cubic TaCr₂ (Fd3̄m), Nb substituting for Cr, 1 in 16 by HSE06 hybrid DFT -> substitution energy E_sub -0.48 eV
Zr3VC2 (P63/mmc), neutral Zr interstitial, 36-atom cell, from the pure elements by r2SCAN meta-GGA (remark: not the ground state) -> energy of formation -1.28 eV
hexagonal CrCo₃ (P6₃/mmc), (0001) slab, 3.9 Å film by PBEsol+DMFT -> calculated Eg 0.00 eV
MgAl₂Se₄, Ge substituting for Al in a sheet, 1 in 8 by HISS (remark: doubtful) -> calculated largest eigenvalue gap in the neighborhood of the Fermi level 0.441 eV, net spin magnetisation per cell 0.500 μB, largest single-site spin moment (m_max) 0.093 μB
InAlPSb (P2221), As substituting for Sb, 12.5% As by LC-ωPBE (remark: doubtful: differences from other cells or methods may come from unequal k-meshes, smearings or other settings) -> calculated largest eigenvalue gap in the neighborhood of the Fermi level 5.268 eV, calculated HOMO-LUMO energy gap ΔEHL 5.268 eV
rhombohedral NbNi₃ (R3̄m), (0001) slab, 19.2 Å film by HSE06 hybrid DFT -> E_vac − EF 4.93 eV
monoclinic InMnF₃ (C2/m), (100) slab, 21.6 Å film by r2SCAN meta-GGA (remark: not the ground state) -> net spin moment 1.00 μ_B/atom
rhombohedral PtAu₃ (R3̄m), (112̄0) slab, 5.7 Å film by r²SCAN+SOC (remark: doubtful: it includes the strain energy of another functional's geometry) -> γ_surf 1.40 J m⁻²
Mg2Hg4S2TeSe3 (Cm) by HSE06 hybrid DFT -> calculated Eg 0.47 eV
tetragonal ordered YOBr₀.₅I₀.₅ (P4mm), Se substituting for Br, 1 in 4 by RS-DDH (remark: doubtful: differences from other cells or methods may come from unequal k-meshes, smearings or other settings) -> largest single-site spin moment (m_max) 0.743 μB
WNbSi2P2 (P4mm) by r2SCAN meta-GGA -> calculated Eg 0.00 eV
rhombohedral Zr₃NbRu (R3m) by PET-OMAD-S (machine-learned potential) -> shear modulus (VRH average) 51.36 GPa, VRH Young's modulus 135.0 GPa, highest Γ-point phonon frequency of the simulation cell 200.3 1/cm, formation energy referenced to the R3̄m phases of Zr₄Ru and Nb₄Ru -3.263 meV/atom, Poisson's ratio (Voigt–Reuss–Hill average) 0.314, longitudinal sound speed in the polycrystalline material 4.804 km s⁻¹
triclinic Zr₅C₃Sn₂ (P1̄), neutral Zr vacancy (site 3 of 3), 30-atom cell by r2SCAN meta-GGA -> mean radial shift ⟨Δr⟩ of the defect's first neighbours (negative if inward) 0.167 Å, max. displacement of host atoms 0.172 Å
monoclinic GaB₂As₂Sb (Cm), neutral As vacancy, 30-atom cell by r2SCAN meta-GGA (remark: doubtful: a label or description may not fit the structure that was computed) -> D(E) averaged from about 0.4 eV below to about 0.4 eV above EF 0.143 states/eV per atom
CaLa3Pt2 (Pmc21), (110) surface, 13.0 Å film by SG4 -> calculated Eg 0.00 eV
1T-titanium(IV) selenide (P3̄m1) by r²SCAN+D3(BJ) -> a 3.534 Å, c-axis lattice parameter 6.048 Å; vs experimental value: a = 3.536, c = 6.021 Å (1T, powder X-ray diffraction)